Computed values

r2SCAN+rVV10 gives a free-standing (-111) film of 5 cation layers cut from monoclinic (P21/c) HfO2 (with 3 H2O taken up on each face per 44 Å² cell) (remark: not checked against measurements; sensitive to the arrangement of H) an absolute vacuum-level difference between the two surfaces of 0.00 eV and an ionization potential change ΔI compared with the bare slab (bulk valence band top to vacuum level, both faces averaged) of -1.20 eV.
HSE06 on r2SCAN+rVV10 geometries predicts that an unsupported (110) nanosheet comprising 6 cationic layers of t-Hf0.5Zr0.5O2 (P42/nmc) (cations ordered in alternating Hf and Zr planes, 3 H2O added to each face of the 26 Å² surface cell, Miller indices for a 3.6 × 3.6 × 5.2 Å cell) (remark: not checked against measurements; some molecules are loosely bound and turn easily; sensitive to the arrangement of H) has an absolute vacuum-level difference between the two surfaces of 0.32 eV and an ionization potential change ΔI compared with the bare slab (bulk valence band top to vacuum level, both faces averaged) of -1.97 eV.
HSE06 on r2SCAN+rVV10 geometries predicts that a free-standing (010) film of 8 cation layers cut from polar orthorhombic (Pca21) ZrO2 (polar axis c, with 2 H2O taken up on each face per 27 Å² cell) (remark: not checked against measurements; sensitive to the arrangement of H) has an absolute vacuum-level difference between the two surfaces of 0.01 eV and an ionization potential change ΔI compared with the bare slab (bulk valence band top to vacuum level, both faces averaged) of -0.37 eV.
r2SCAN+rVV10 gives a freestanding rutile-type TiO2 (P42/mnm) nanosheet with (110) faces and a thickness of 4 cation layers (2×1 supercell, 4 HF adsorbed on each surface per 38 Å² cell) (remark: not checked against measurements; some molecules are loosely bound and turn easily; sensitive to the arrangement of H) an absolute vacuum-level difference between the two surfaces of 0.00 eV and an ionization potential change ΔI compared with the bare slab (bulk valence band top to vacuum level, both faces averaged) of 0.77 eV.